At the r²SCAN level, SnPtPr in Pnma, No. 62 shows a field gradient Vzz (Sn) of 8.93 ×10²¹ V/m² and a field gradient's asymmetry (Sn) of 0.13.

At the r²SCAN level, Ir2Sr2Ge in C2/c, No. 15 shows a mean Bader charge (Sr) of 1.32 e, a mean Bader charge (Ir) of -1.28 e and a mean Bader charge (Ge) of -0.08 e.

At the r²SCAN level, Y4Rh3Zn in P4/mmm shows a shear modulus of 33.0 GPa, a Young's modulus of 89.2 GPa, a Poisson ratio of 0.35, a density of 7.37 g/cm³, a hydrostatic bulk modulus of 100 GPa and a universal anisotropy index of 0.13.

At the r²SCAN level, TiCo2Au in P4/mmm shows a net magnetic moment of 0.26 μB per atom.